Calculated properties

[r²SCAN+rVV10] CuBiSe2 (#62), T/K = 300: median speed of the phonons responsible for heat conduction along the hardest heat-flow direction = 0.95 km s⁻¹, median τph (heat carriers, lowest-κ direction) = 33 ps
[r2SCAN meta-GGA] Lu(SeO3)Cl (Pnma), at 600 K: phonon thermal conductivity (κph) = 1.3 W m-1 K-1, κL (isotopically pure) = 1.3 W m-1 K-1, lattice thermal conductivity at a crystallite size of 100 nm = 1.1 W m-1 K-1, phonon thermal diffusivity Dph = 0.58 mm²/s, isochoric heat capacity per unit volume = 2.18 MJ/(m³ K), anharmonic phonon linewidth as a percentage of phonon frequency (weighted by heat capacity) = 6.3
[HSE06 + SOC] pyrite-type OsS2 (Pa-3), electrons: (S²σ/τ)_max at T = 300 K = 2.1 ×10¹⁰ W/(m K² s), (S²σ/τ)_max at T = 600 K = 5.8 ×10¹⁰ W/(m K² s), (S²σ/τ)_max at T = 900 K = 10 ×10¹⁰ W/(m K² s)
[r2SCAN meta-GGA] double perovskite GdSr2SbO6: hull distance = 0.0 meV per atom, atomisation energy per atom = 5.61 eV/atom, ρ_calc = 6.37 g/cm3, ΔEf with SOC = -2.890 eV/atom [lab value: GdSr2SbO6 (tetragonal): density = 6.42 g/cm³]